{"formula": "Li2BaTa2O7", "sg": "I4/mmm, No. 139", "case": "neutral oxygen monovacancy, O-rich", "xc": "r²SCAN", "defect formation energy [eV]": 5.60}
{"formula": "Mg10Al3O4(NH)2(CN2)8F", "sg": "R3m, No. 160", "xc": "r²SCAN+rVV10", "density [g/cm³]": 2.62, "energy relative to competing phases [meV/atom]": 69, "cohesive energy E_c [eV/atom]": 5.46}
{"formula": "SrSc2Hf2N5", "sg": "C2/m", "case": "(101) surface", "xc": "r²SCAN", "specific surface energy [J/m^2]": 1.09}
{"formula": "Ga2SnO4", "sg": "Ama2", "xc": "HSE06", "theoretical band-gap energy [eV]": 4.16}
{"formula": "NiPt2", "sg": "P-3m1, No. 164", "xc": "r²SCAN", "maximum atomic magnetic moment μ_max [μB]": 1.17, "magnetisation μ_0M [T]": 0.00, "absolute spin polarisation at the Fermi level [%]": 0.00, "FM stabilisation energy against the most favourable competing order [meV per magnetic atom]": -43}
{"formula": "MgZn2Be2Te5", "sg": "P-4m2, No. 115", "case": "(201) face", "xc": "r²SCAN", "specific surface energy [J/m^2]": 0.39}
{"formula": "TlGaTe2", "sg": "C2/c", "xc": "a search for surface states (r²SCAN)", "surface band gap (semilocal DFT) [eV]": 1.16}
{"formula": "V2AlC MAX phase", "sg": "P63/mmc", "xc": "r²SCAN", "elastic shear modulus [GPa]": 139, "Young's modulus (Y) [GPa]": 333, "lab value": "shear modulus = 116 GPa, Young's modulus = 235 GPa"}
{"formula": "TaN2H2", "sg": "R3m, No. 160", "xc": "r²SCAN+rVV10", "E_f [eV/atom]": -0.74}
{"formula": "AuHg2Sn", "sg": "Cmce", "xc": "r²SCAN+rVV10", "E_f [eV/atom]": 0.04}
{"formula": "pyrite-type MgSe2", "sg": "Pa-3, No. 205", "case": "(100) face", "xc": "r²SCAN", "ionisation energy [eV]": 5.67}
{"formula": "HfFe", "sg": "Pm-3m, No. 221", "xc": "r²SCAN", "density [g/cm³]": 12.66, "energy relative to competing phases [meV/atom]": 61, "cohesive energy E_c [eV/atom]": 5.64, "N(E_F) [per eV per atom]": 0.34}
{"formula": "Ca3Al3Ge2TaO14", "sg": "P321", "xc": "HSE06", "E_f [eV/atom]": -2.82}
{"formula": "Hf3Ge2Nb2N4", "sg": "P-6m2, No. 187", "xc": "r²SCAN", "incompressibility [GPa]": 221}
{"formula": "Ca24Mg7PtO32", "sg": "C2/m, No. 12", "xc": "PBE0", "total magnetic moment per atom [μB/atom]": 0.00}
{"formula": "Pt8Al", "sg": "Cmmm", "xc": "r²SCAN", "incompressibility [GPa]": 259}